Calculated properties

monoclinic hafnia, pair made of a tungsten atom occupying a hafnium lattice site and a barium atom occupying a hafnium lattice site, charge -1, spin 1/2, about C1 symmetry, nucleus: Ba with 8 O at 2.36 to 3.36 Å, part of the defect, 3.69 Å from the atom with the most spin by DD-PBE0 on HSE06 geometries → C_Q(¹³⁷Ba) 112 MHz, atomic spin population (Voronoi partitioning) -0.001 electrons